First-principles data

formula & case & theory & remark & energy of the activated complex relative to the reactant in the gas phase [eV] \\
\hline
the reaction NH3* → NH2* + H* on Ru(0001) precovered with 1.9 chd per nm² & 1.59 nm² cell, chd: 1,3-cyclohexadiene & RPBE//rev-vdW-DF2 & any barrier to entering the layer is left out & 0.97 \\
CH3OH* dissociation to CH3O* and H* on the Mo(110) surface at a Cp precoverage of 2.3 nm⁻² & 1.75 nm² cell & r2SCAN+rVV10//rev-vdW-DF2 & the same calculation in rev-vdW-DF2 missed its lab check on clean surfaces' barriers; the barrier may be too high, as the path starts above the reactants' lowest state; any barrier to entering the layer is left out & -0.43 \\